DFT results

With LC-ωPBE-D3(BJ)/SMD//B3LYP-D4, we obtain for the aqueous cleavage of the Si-F bond of Si(OH)3-F by water (helped by NH4⁺) (3 additional explicit waters, etchant concentration 1 mol/L, associative mechanism, alternative to the lowest-energy path located) (remark: this method missed its lab check) a Gibbs energy of activation at 25 °C taken as the largest increase from the reactants or any preceding minimum of 83.8 kJ mol⁻¹.